Compound & Space group & Method & Hole mass (in the ab plane) [m_e] & Hole mass (along c) [m_e] \\
\hline
tetragonal Rb₂CuHgF₆ & I4/mmm & r2SCAN & 3.3 & 2.0 \\
trigonal CsCaPmCl₆ & P3̄1c & r²SCAN+rVV10 & 6.5 & 5.6 \\